Computed values

Formula, System, Theory, Remark, Result
interstitial hydrogen near the GeO2/Ge(001) heterointerface, "5.0 Å from interface 1 in a-GeO2, bonded to 1 O for q = +1 and to 1 O for q = -1", HISS, "one site in one model; a metastable level in HSE06; the H stays a proton, with its electrons on the stack's own atoms; not converged with the cell's size; its depth differs with its charge; the same calculation in HSE06 missed its lab check", "E(+1/0) − EV, with EV of Ge 0.54 eV"
V_Ge near the Al2O3/Ge(001) interface, "in Ge, 7.6 Å from interface 1 (upper Ge(001) face in contact with Al2O3), site coordinated by 4 Ge", TASK, one site in one model; not converged with the cell's size; the same calculation in HSE06 missed its lab check, "E(0/-1) − EV, with EV of Ge 0.03 eV; E(-1/-2) − EV, with EV of Ge 0.23 eV"